Computed values

triclinic Sr4Nb3O10(PO4) in P1, triclinic; r²SCAN shifted to the HSE06 gap; long-wavelength refractive index: 1.98; high-frequency dielectric constant: 3.90; refractive index n (λ = 589 nm): 2.02; optical birefringence (λ → ∞): 0.069; 589 nm birefringence: 0.072; V-number: 30
trigonal CsAu3S2 in P-3m1, trigonal; r²SCAN shifted to the HSE06 gap+SOC; long-wavelength refractive index: 2.46; high-frequency dielectric constant: 6.06; refractive index n (λ = 589 nm): 2.70; optical birefringence (λ → ∞): 0.256; 589 nm birefringence: 0.393; direct-transition absorption onset at α = 1 × 10⁴ cm⁻¹: 2.46 eV
monoclinic CaPdF5 in C2/c, monoclinic; r²SCAN shifted to the HSE06 gap; long-wavelength refractive index: 1.74; high-frequency dielectric constant: 3.01; refractive index n (λ = 589 nm): 1.86; optical birefringence (λ → ∞): 0.340; 589 nm birefringence: 0.587; direct-transition absorption onset at α = 1 × 10⁴ cm⁻¹: 3.00 eV
rhombohedral LiTlPb2Cl6 in R3, rhombohedral; r²SCAN shifted to the HSE06 gap+SOC; long-wavelength refractive index: 2.03; high-frequency dielectric constant: 4.13; refractive index n (λ = 589 nm): 2.13; optical birefringence (λ → ∞): 0.027; 589 nm birefringence: 0.028; V-number: 14
tetragonal YUSi2O8 in I-4m2, tetragonal; r²SCAN+U shifted to the HSE06 gap; long-wavelength refractive index: 1.92; high-frequency dielectric constant: 3.67; refractive index n (λ = 589 nm): 1.96; optical birefringence (λ → ∞): 0.062; 589 nm birefringence: 0.063; V-number: 26
monoclinic Sr2Pd(OH)8 in P21/c, monoclinic; r²SCAN shifted to the HSE06 gap; long-wavelength refractive index: 1.82; high-frequency dielectric constant: 3.30; refractive index n (λ = 589 nm): 1.86; optical birefringence (λ → ∞): 0.019; 589 nm birefringence: 0.021; V-number: 25
Ba2LaSbO6 in C2/m; r²SCAN shifted to the HSE06 gap; long-wavelength refractive index: 1.94; high-frequency dielectric constant: 3.76; refractive index n (λ = 589 nm): 1.97; optical birefringence (λ → ∞): 0.016; 589 nm birefringence: 0.017; V-number: 43
monoclinic Ra2HIO6 in Cm, monoclinic; r²SCAN shifted to the HSE06 gap; long-wavelength refractive index: 1.82; high-frequency dielectric constant: 3.31; refractive index n (λ = 589 nm): 1.84; optical birefringence (λ → ∞): 0.024; 589 nm birefringence: 0.025; V-number: 47
tetragonal Mg2AuInSe4 in I-42m, tetragonal; r²SCAN+rVV10 shifted to the HSE06 gap; long-wavelength refractive index: 2.52; high-frequency dielectric constant: 6.34; refractive index n (λ = 589 nm): 2.78; optical birefringence (λ → ∞): 0.076; 589 nm birefringence: 0.100; direct-transition absorption onset at α = 1 × 10⁴ cm⁻¹: 1.64 eV
monoclinic Bi(TeO3)I in P21/c, monoclinic; r²SCAN+rVV10 shifted to the HSE06 gap; long-wavelength refractive index: 2.35; high-frequency dielectric constant: 5.51; refractive index n (λ = 589 nm): 2.47; optical birefringence (λ → ∞): 0.225; 589 nm birefringence: 0.267; V-number: 14
cubic Cs2AgLaBr6 in Fm-3m, cubic; r²SCAN+rVV10 shifted to the HSE06 gap; long-wavelength refractive index: 1.80; high-frequency dielectric constant: 3.23; refractive index n (λ = 589 nm): 1.84; V-number: 31; direct-transition absorption onset at α = 1 × 10⁴ cm⁻¹: 5.11 eV; theoretical absorption onset energy minus bandgap: 0.45 eV
trigonal Ag3Co(CN)6 (silver hexacyanocobaltate) in P-31m, trigonal; r²SCAN shifted to the HSE06 gap; long-wavelength refractive index: 1.79; high-frequency dielectric constant: 3.22; refractive index n (λ = 589 nm): 1.83; optical birefringence (λ → ∞): 0.103; 589 nm birefringence: 0.107; V-number: 30
rhombohedral EuCuF6 in R-3, rhombohedral; r²SCAN shifted to the HSE06 gap; long-wavelength refractive index: 1.61; high-frequency dielectric constant: 2.60; refractive index n (λ = 589 nm): 1.64; optical birefringence (λ → ∞): 0.053; 589 nm birefringence: 0.067; V-number: 25
monoclinic LaCuMgFeO6 in Pc, monoclinic; r²SCAN+U shifted to the HSE06 gap; long-wavelength refractive index: 3.17; high-frequency dielectric constant: 10.1; refractive index n (λ = 589 nm): 3.41; optical birefringence (λ → ∞): 0.333; 589 nm birefringence: 1.373; direct-transition absorption onset at α = 1 × 10⁴ cm⁻¹: 1.12 eV
Na5AgO4 in C2/m; r²SCAN shifted to the HSE06 gap; long-wavelength refractive index: 1.90; high-frequency dielectric constant: 3.61; refractive index n (λ = 589 nm): 2.03; optical birefringence (λ → ∞): 0.383; 589 nm birefringence: 0.501; V-number: 8.0
triclinic C2H5CdN3O5S in P-1, triclinic; r²SCAN+rVV10 shifted to the HSE06 gap; long-wavelength refractive index: 1.60; high-frequency dielectric constant: 2.57; refractive index n (λ = 589 nm): 1.62; optical birefringence (λ → ∞): 0.149; 589 nm birefringence: 0.157; V-number: 58
LiPbYS3 in C2/m; r²SCAN shifted to the HSE06 gap; long-wavelength refractive index: 2.66; high-frequency dielectric constant: 7.05; refractive index n (λ = 589 nm): 2.88; optical birefringence (λ → ∞): 0.151; 589 nm birefringence: 0.215; direct-transition absorption onset at α = 1 × 10⁴ cm⁻¹: 2.79 eV
trigonal CsRbTl2Te2 in P-3m1, trigonal; r²SCAN shifted to the HSE06 gap+SOC; long-wavelength refractive index: 2.87; high-frequency dielectric constant: 8.25; refractive index n (λ = 589 nm): 3.84; optical birefringence (λ → ∞): 0.181; 589 nm birefringence: 0.126; direct-transition absorption onset at α = 1 × 10⁴ cm⁻¹: 1.66 eV
monoclinic CsCoF3 in C2/m, monoclinic; r²SCAN+U shifted to the HSE06 gap; long-wavelength refractive index: 1.56; high-frequency dielectric constant: 2.44; refractive index n (λ = 589 nm): 1.57; optical birefringence (λ → ∞): 0.012; 589 nm birefringence: 0.014; V-number: 70
monoclinic K3YAc2O6 in C2/m, monoclinic; r²SCAN shifted to the HSE06 gap; long-wavelength refractive index: 1.82; high-frequency dielectric constant: 3.32; refractive index n (λ = 589 nm): 1.85; optical birefringence (λ → ∞): 0.073; 589 nm birefringence: 0.079; V-number: 37
triclinic Na3Mn2InS6 in P-1, triclinic; r²SCAN shifted to the HSE06 gap; long-wavelength refractive index: 2.59; high-frequency dielectric constant: 6.69; refractive index n (λ = 589 nm): 2.79; optical birefringence (λ → ∞): 0.573; 589 nm birefringence: 1.023; direct-transition absorption onset at α = 1 × 10⁴ cm⁻¹: 1.75 eV
TlThTe2Br in P21/m; r²SCAN+rVV10 shifted to the HSE06 gap; long-wavelength refractive index: 2.67; high-frequency dielectric constant: 7.15; refractive index n (λ = 589 nm): 3.09; optical birefringence (λ → ∞): 0.297; 589 nm birefringence: 0.537; direct-transition absorption onset at α = 1 × 10⁴ cm⁻¹: 2.33 eV
triclinic AlCl4 in P-1, triclinic; r²SCAN+rVV10 shifted to the HSE06 gap; long-wavelength refractive index: 1.69; high-frequency dielectric constant: 2.85; refractive index n (λ = 589 nm): 1.71; optical birefringence (λ → ∞): 0.189; 589 nm birefringence: 0.211; V-number: 41
orthorhombic Rb2NaZnCl5 in Cmc21, orthorhombic; r²SCAN+rVV10 shifted to the HSE06 gap; long-wavelength refractive index: 1.63; high-frequency dielectric constant: 2.65; refractive index n (λ = 589 nm): 1.65; optical birefringence (λ → ∞): 0.010; 589 nm birefringence: 0.011; V-number: 47
monoclinic K2Hg2Te2S in C2/m, monoclinic; r²SCAN+rVV10 shifted to the HSE06 gap; long-wavelength refractive index: 2.75; high-frequency dielectric constant: 7.58; refractive index n (λ = 589 nm): 3.09; optical birefringence (λ → ∞): 0.422; 589 nm birefringence: 0.597; direct-transition absorption onset at α = 1 × 10⁴ cm⁻¹: 1.53 eV
NaPbClF2 in Cmcm; r²SCAN shifted to the HSE06 gap+SOC; long-wavelength refractive index: 1.81; high-frequency dielectric constant: 3.28; refractive index n (λ = 589 nm): 1.86; optical birefringence (λ → ∞): 0.054; 589 nm birefringence: 0.063; V-number: 26
LaZn3As3 in Ama2; r²SCAN shifted to the HSE06 gap; long-wavelength refractive index: 3.51; high-frequency dielectric constant: 12.3; refractive index n (λ = 589 nm): 4.55; optical birefringence (λ → ∞): 0.030; 589 nm birefringence: 0.424; direct-transition absorption onset at α = 1 × 10⁴ cm⁻¹: 1.52 eV
orthorhombic KTl2Cl3 in Immm, orthorhombic; r²SCAN+rVV10 shifted to the HSE06 gap; long-wavelength refractive index: 1.92; high-frequency dielectric constant: 3.68; refractive index n (λ = 589 nm): 1.98; optical birefringence (λ → ∞): 0.039; 589 nm birefringence: 0.050; V-number: 19
orthorhombic ordered MgTe0.75S0.25 in Pmm2, orthorhombic; r²SCAN+rVV10 shifted to the HSE06 gap; long-wavelength refractive index: 2.22; high-frequency dielectric constant: 4.94; refractive index n (λ = 589 nm): 2.34; optical birefringence (λ → ∞): 0.013; 589 nm birefringence: 0.019; direct-transition absorption onset at α = 1 × 10⁴ cm⁻¹: 3.10 eV
triclinic Cr(SO4)F in P-1, triclinic; r²SCAN+U shifted to the HSE06 gap; long-wavelength refractive index: 1.72; high-frequency dielectric constant: 2.97; refractive index n (λ = 589 nm): 1.75; optical birefringence (λ → ∞): 0.052; 589 nm birefringence: 0.061; V-number: 41
cubic antiperovskite Mg3AsN; r²SCAN shifted to the HSE06 gap; long-wavelength refractive index: 2.89; high-frequency dielectric constant: 8.36; refractive index n (λ = 589 nm): 3.26; direct-transition absorption onset at α = 1 × 10⁴ cm⁻¹: 2.32 eV; theoretical absorption onset energy minus bandgap: 0.01 eV; direct-transition absorption onset at α = 10 × 10⁴ cm⁻¹: 2.74 eV
Tl3PrNd2Se6 in C2/m; r²SCAN+rVV10 shifted to the HSE06 gap; long-wavelength refractive index: 2.74; high-frequency dielectric constant: 7.48; refractive index n (λ = 589 nm): 3.01; optical birefringence (λ → ∞): 0.033; 589 nm birefringence: 0.043; direct-transition absorption onset at α = 1 × 10⁴ cm⁻¹: 2.60 eV